DFT results

Al1 Cu1 Ni1 Ti1 (space group #216) / r2SCAN meta-GGA / mass per unit volume: 6.337 g/cm³ / mean distance to the closest neighbouring atom: 2.560 Å / average nearest-neighbor distance around Cu (CN = 8): 2.560 Å / average nearest-neighbor distance around Ni (CN = 8): 2.560 Å
Ba2 Ga3 In1 Mg4 (space group #115), substitutional Li impurity at the Mg site (site 2 of 3), 1 out of 16 / r2SCAN meta-GGA / electronic density of states near the Fermi level (within about 0.4 eV): 0.604 states/eV per atom
Be1 Hg3 Te4 (space group #38), substitutional Ag impurity at the Hg site (site 2 of 2), 1 out of 12 / HSE06 hybrid DFT / computed max. energy gap near EF: 0.613 eV / computed occupied-unoccupied gap: 0.000 eV
Ba1 Cu1 Ir1 Ni1 (space group #160) / DFT-LDA / electronic density of states near the Fermi level (within about 0.2 eV): 0.657 states/eV per atom / average band velocity magnitude at EF: 2.599 10⁵ m/s
Ca3PbCu4As4F4 (space group I4mm) / DFT-LDA (remark: doubtful: it includes the strain energy of another functional's geometry) / mixing enthalpy with respect to P4/nmm CaCuAsF and P4/nmm PbCuAsF: -3.950 meV/atom
Zr4S5SeTe2 (space group Pm), sheet, 1 layer / rVV10 / electronic density of states near the Fermi level (within about 0.2 eV): 0.175 states/eV per atom
Cl3 Cr1 Rb1 (space group #2), neutral vacancy on the Cr sublattice (4-fold site), 30-atom simulation cell / WC (remark: not the ground state) / total magnetic moment per cell: 18 μB / maximum site-projected spin moment: 3.824 μB
Bi3 Pd3 Sb1 (space group #148), substitutional Au impurity at the Bi site, 1 out of 12 / r2SCAN meta-GGA (remark: doubtful: it includes the strain energy of another functional's geometry) / ΔE_sub: 0.37 eV
Ba5 Ca1(10-10) surface (space group #189), film thickness 6.4 Å / GGA-PBEsol (remark: doubtful: the cells may differ in a second way, such as a distortion that only some of them made, so their differences needn't come from the stated change) / surface energy σ: 0.39 J/m²
Eu1 Fe2 P2(101) surface (space group #139), film thickness 10.6 Å / r2SCAN meta-GGA / electronic density of states near the Fermi level (within about 0.2 eV): 0.611 states/eV per atom / spin polarization near the Fermi level: 48.71 %
Ti4Nb3 (space group P21/m), neutral Ti-on-Nb antisite (site 1 of 3), 28-atom cell / r2SCAN meta-GGA / mean radial shift ⟨Δr⟩ of the defect's first neighbours (negative if inward): -0.007 Å / maximum host-atom displacement Δr_max: 0.076 Å
Ba2Au3Sn4Bi (space group P-4m2), neutral Ba interstitial, 30-atom cell, from the pure elements / HSE06 hybrid DFT (remark: doubtful: it includes the strain energy of another functional's geometry) / ΔEf: 0.98 eV